DFT results

HSE06 run on tetragonal ordered Cs0.5Na0.5N2 [I4_1/amd] finished: calculated bandgap energy = 0.00 eV
HSE06 run on Mg5ZnCl12 [C2/m] finished: calculated bandgap energy = 6.51 eV
r2SCAN+rVV10 run on Rb3Na2AuSb2 [R-3m] finished: calculated bandgap energy = 1.27 eV
HSE06 run on Ba2SeO5 [I4mm] finished: calculated bandgap energy = 3.86 eV
r²SCAN run on tetragonal Ti4Pd5Cu [P4/mmm] finished: calculated bandgap energy = 0.00 eV
HSE06 run on orthorhombic CaPdSi [Imm2] finished: calculated bandgap energy = 0.00 eV
HSE06 run on monoclinic Zn2NiV3O8 [C2] finished: calculated bandgap energy = 1.84 eV
HSE06 run on orthorhombic Cs2PO3F [Pnma] finished: calculated bandgap energy = 6.28 eV
r2SCAN+U run on monoclinic TiTaO4 [P2_1/c] finished: calculated bandgap energy = 0.97 eV
HSE06 run on Cu2UO2(AsO4)2 [C2/m] finished: calculated bandgap energy = 4.04 eV
HSE06 run on monoclinic C8H7ClN2 [C2/c] finished: calculated bandgap energy = 4.30 eV
r²SCAN run on triclinic In2Ti3S6 [P-1] finished: calculated bandgap energy = 0.00 eV
HSE06 run on cubic Rb2LiEuI6 [Fm-3m] finished: calculated bandgap energy = 0.27 eV
HSE06 run on tetragonal MgNiRh4In2 [P4/mmm] finished: calculated bandgap energy = 0.00 eV
r2SCAN+rVV10 run on monoclinic La6Bi3Sb2Se [C2/m] finished: calculated bandgap energy = 0.00 eV
HSE06 run on CaMg2Rh3O8 [R3m] finished: calculated bandgap energy = 0.11 eV
HSE06 run on monoclinic Cs3Sc2US6 [C2/m] finished: calculated bandgap energy = 0.47 eV
HSE06 run on triclinic BaB2Te2S6 [P-1] finished: calculated bandgap energy = 1.23 eV
r²SCAN run on orthorhombic AuHfN [Pmmn] finished: calculated bandgap energy = 0.00 eV
HSE06 run on orthorhombic LiNdGeO4 [Pbcn] (remark: 4f levels left out) finished: calculated bandgap energy = 6.10 eV
r²SCAN run on Na3CuAs3 [C2/m] finished: calculated bandgap energy = 0.00 eV
r²SCAN run on Sc10Ge4N3 [I4/mmm] finished: calculated bandgap energy = 0.00 eV
HSE06 run on monoclinic SrBeUN3 [P2_1/m] finished: calculated bandgap energy = 2.69 eV
r²SCAN run on hexagonal CaAg3Al [P6_3/mmc] finished: calculated bandgap energy = 0.00 eV
HSE06 run on monoclinic LiCrV2O7 [C2] finished: calculated bandgap energy = 3.18 eV
HSE06 run on tetragonal TlCuMnS2 [I-4m2] finished: calculated bandgap energy = 2.11 eV
HSE06 run on C6H10O [P212121] finished: calculated bandgap energy = 5.40 eV
HSE06 run on cubic RhSbSe [P2_13] finished: calculated bandgap energy = 1.19 eV
HSE06 run on Cs3HgBr5 [Pnma] finished: calculated bandgap energy = 3.62 eV
HSE06 run on monoclinic RbFeP2O7 [P2_1/c] finished: calculated bandgap energy = 4.03 eV
HSE06 run on tetragonal Tl3V2F7 [I4/mmm] finished: calculated bandgap energy = 1.98 eV
r²SCAN run on orthorhombic Nb3RuB7 [Cmcm] finished: calculated bandgap energy = 0.00 eV